transition-state theory on HSE06-D3(BJ)//r2SCAN+rVV10 with a CCSD(T) cluster correction run on otherwise H-covered Si(110), reaction Si2H6(g) → Si2H5* + H* (dissociative adsorption) at two bonded surface atoms (bare Si and bare Si), 1.25 nm² cell (remark: r2SCAN+rVV10 missed its lab check on barriers) finished: log₁₀ of the first-order rate constant for reaction from the adsorbed state, in s⁻¹, at 800 °C = 10.4, log₁₀ of the first-order rate constant for reaction from the adsorbed state, in s⁻¹, at 1000 °C = 10.7